Q: What does CCSD(T)//ωB97X-D3(BJ) give for the gas-phase dissociative ionization e⁻ + MgCl(OSiMe3) → Mg(OSiMe3)⁺ (rearranged) + Cl + 2 e⁻ (remark: not checked against measurements)?
A: The thermochemical threshold energy at 0 K is 11.83 eV.

Q: What does G0W0@ωB97X-D3(BJ)//ωB97X-D3(BJ) give for gaseous InFCl (name: chlorofluoroindium) (remark: not checked against measurements)?
A: The binding energy of occupied level 13 (counted from the highest, with levels of like energy grouped) is 34.6 eV.